First-principles data

Formula & Symmetry & Case & Functional & Result \\
\hline
cubic BaPbO3 & Pm-3m & - & SevenNet-l3i5 (machine-learned potential) & formation energy -1.68 eV per atom \\
YNiAl4Ga2 & R-3m & - & r2SCAN+rVV10 & density of states within about 0.2 eV of the Fermi level 0.401 states/eV per atom \\
In4GaPSb4 & R3m & - & PET-OMat-S (machine-learned potential) & formation energy -0.07 eV per atom \\
Sc2Bi2Sb2Se9 & Cm & - & r2SCAN+D3(BJ) & density 6.003 g/cm³; mean distance to the nearest neighbour 2.722 Å; lattice constant a 19.63 Å; lattice constant b 3.966 Å; lattice constant c 13.52 Å; β of the conventional cell 129.8 ° \\
WMoS3Te & - & nanosheet, +1.6% biaxial strain in its plane & r²SCAN & mean distance to the nearest neighbour 2.467 Å; height between the outermost atoms 3.452 Å; shortest distance from S to its first shell of neighbours 2.406 Å; longest distance from S to its first shell of neighbours 2.442 Å \\
AuS2Cl & C2221 & +1% uniaxial strain along [100] & TASK & calculated smallest direct gap 1.633 eV \\
Ti2PtNiSi2 & R3m & - & LAK & volume 15.9 Å³ per atom \\
InGaAl4Bi4P2 & Cm & - & MACE-MPA-0+D3(BJ) (machine-learned potential) & bulk modulus 58 GPa \\
LiHfRhGe & F-43m & - & DFT-LDA & bulk modulus 166 GPa \\
CaCrIrGe2 & I-4m2 & - & HSE & density of states within about 0.2 eV of the Fermi level 0.241 states/eV per atom; spin polarisation near the Fermi level -7.74 %; largest spin moment on one atom 3.302 μB \\
Zn8Ge & I4/mmm & - & r2SCAN+rVV10 & density of states within about 0.2 eV of the Fermi level 0.270 states/eV per atom \\
ordered W0.5Mo0.5Pd2 & P4/mmm & - & EAM (force field) & volume 15.9 Å³ per atom \\
WGe2 (tungsten digermanide) & I4/mmm & -1.2% biaxial strain in the (110) plane & MS-PBEl & density of states within about 0.2 eV of the Fermi level 0.233 states/eV per atom; mean Fermi velocity 4.578 10⁵ m/s \\
Hg2Cd4S3Se3 & P3m1 & - & Stillinger-Weber (force field) & lowest optical phonon at the zone centre (negative if imaginary) 31.29 cm⁻¹ \\
RuIrO4 & Pmn21 & +2.4% biaxial strain in the (001) plane & r²SCAN & lattice constant a 3.223 Å; lattice constant b 9.207 Å; lattice constant c 4.336 Å; density 9.222 g/cm³; mean distance to the nearest neighbour 1.950 Å; shortest distance from O to its first shell of neighbours 1.926 Å \\
Fe3Co4Mn3 & P3m1 & on the lattice of Fe3Co4Pd3 & r²SCAN & magnetic moment 2.69 μB per atom \\